1. HfO2 [Pca2_1, #29], Hf-site Sc neighboring Hf-site Si, charge -2, spin 1/2, about C1 symmetry, nucleus: O with 1 Si at 1.69 Å, 1 Sc at 2.13 Å and 1 Hf at 2.17 Å, 1.69 Å from the atom with the most spin: DD-PBE0 on HSE06 geometries (remark: the electron may be partly the host's own) isotropic ¹⁷O HFCC -47.2 MHz, ¹⁷O dipolar hyperfine coupling T (A∥ = a_iso + 2T) -8.70 MHz, spin-up minus spin-down electron count in the atom's Voronoi cell 0.053 electrons
2. theta-Al2O3 [C2/m, #12], O-site F neighboring O-site F, charge -1, spin 1/2, on the O site with 3 Al at a mean 1.83 Å and the O site with 3 Al at a mean 1.79 Å, about C1 symmetry, nucleus: O with 3 Al at 1.79 to 1.84 Å, 3.36 Å from the atom with the most spin: r2SCAN on HSE06 geometries (remark: in a test radical the isotropic part was over 25% off the all-electron value) isotropic ¹⁷O HFCC -49.9 MHz, ¹⁷O dipolar hyperfine coupling T (A∥ = a_iso + 2T) -4.33 MHz